Simulation summary

According to optB86b-vdW on r²SCAN geometries, titanium impurity atoms dissolved in CNb (No. 225) (rich limits set by the pure elements or spontaneous vacancies, ignoring other compounds) (remark: the same calculation in r2SCAN missed its lab check; this route is in doubt) has a Nb-rich equilibrium activation enthalpy of diffusion via V_Nb, with its most stable site as the zero of energy of 8.65 eV and an activation energy for Nb-vacancy-mediated diffusion at equilibrium under C-rich conditions, referenced to the most stable site of 8.53 eV.
According to optB86b-vdW on r²SCAN geometries, palladium impurity atoms dissolved in NbSi₂ (No. 180) (rich limits set by the pure elements or spontaneous vacancies, ignoring other compounds) (remark: the same calculation in r2SCAN missed its lab check; this route is in doubt) has a Nb-rich equilibrium activation enthalpy of diffusion via V_Nb, with its most stable site as the zero of energy of 9.67 eV and an activation energy for Nb-vacancy-mediated diffusion at equilibrium under Si-rich conditions, referenced to the most stable site of 6.44 eV.
At the RPBE on r²SCAN geometries level, sodium impurity atoms dissolved in N₃Nb₄ (No. 139) (rich limits set by the pure elements or spontaneous vacancies, ignoring other compounds) (remark: the same calculation in r2SCAN missed its lab check) shows a Nb-rich equilibrium activation enthalpy of diffusion via V_Nb, with its most stable site as the zero of energy of 4.75 eV and an activation energy for Nb-vacancy-mediated diffusion at equilibrium under N-rich conditions, referenced to the most stable site of 3.38 eV.
At the optB86b-vdW on r²SCAN geometries level, lithium impurity atoms dissolved in NNb (No. 187) (rich limits set by the pure elements or spontaneous vacancies, ignoring other compounds) (remark: the same calculation in r2SCAN missed its lab check) shows a Nb-rich equilibrium activation enthalpy of diffusion via V_Nb, with its most stable site as the zero of energy of 5.35 eV and an activation energy for Nb-vacancy-mediated diffusion at equilibrium under N-rich conditions, referenced to the most stable site of 2.68 eV.